[HSE06-D3(BJ)//r2SCAN+rVV10 with a ωB97M-V cluster correction] OH-covered a-SiO2 with 4.1 OH sites per nm², reaction O-H* + SiMe(NMe2)3 → O-SiMe(NMe2)2* + HNMe2 (first ligand exchange), 1.45 nm² supercell (remark: r2SCAN+rVV10 missed its lab check on barriers; one patch of a glass that a learned potential made): activation barrier (from the adsorbed state) = 0.92 eV, transition-state energy (relative to the separated reactants) = -0.46 eV, reverse barrier (from the adsorbed products) = 1.54 eV, overall barrier (largest rise from any state to a later one, desorption included) = 0.92 eV